First-principles data

mBEEF predicts that monoclinic Ga2BP3 in No. 8 (remark: doubtful: it includes the strain energy of another functional's geometry) has an E_f of -0.29 eV atom⁻¹. BEEF-vdW gives trigonal NiPt7Sn8 in No. 164 (remark: doubtful: it includes the strain energy of another functional's geometry) an E_f of -0.47 eV atom⁻¹.